* unsupported (100) nanosheet comprising 8 cationic layers of t-HfO$_{2}$ (P42/nmc), 1 adsorbed HF per face per 37 Å² surface unit cell, indices based on a 3.6 × 3.6 × 5.2 Å unit cell: HSE06 on r²SCAN+rVV10 geometries (remark: not checked against measurements; it may have no barrier to the lower form; sensitive to the arrangement of H; only metastable; the k-mesh can miss a band edge) ionisation energy (mean of both faces) 8.31 eV, electron affinity (mean of both faces) 2.34 eV, computed band gap (counting any surface states) 5.97 eV
* m-Hf$_{0.5}$Zr$_{0.5}$O$_{2}$ (100) slab in vacuum (P21/c, 6 cation layers), 1 H$_{2}$O adsorbed on each side of the slab per 27 Å² cell, alternating Hf and Zr cation planes: HSE06 on r²SCAN+rVV10 geometries (remark: this method missed its lab check; sensitive to the arrangement of H; the k-mesh can miss a band edge) ionisation energy (from the bulk band edge, mean of both faces) 7.67 eV
* a free-standing (011) film of 12 cation layers cut from polar orthorhombic (Pca21) ZrO2, polar axis c, 1×2 cell, with 1 × (O²⁻ added on the positive face and O²⁻ taken off on the negative face) per 76 Å² cell: r²SCAN+rVV10 (remark: not checked against measurements; the k-mesh can miss a band edge) ionisation energy (polarization's positive face) 5.79 eV, ionisation energy (polarization's negative face) 5.88 eV, electron affinity (polarization's positive face) 2.39 eV, electron affinity (polarization's negative face) 2.47 eV, computed band gap (counting any surface states) 3.41 eV